Simulation summary

According to r2SCAN, Mn substituting for Ni at the Σ7 (321)[-111] symmetric tilt grain boundary in CsCl-type NiAl (1.09 solute atoms per nm²) (remark: not checked against measurements) has a segregation energy from the same sort of site in bulk NiAl (negative if bound) (most stable site) of -0.56 eV.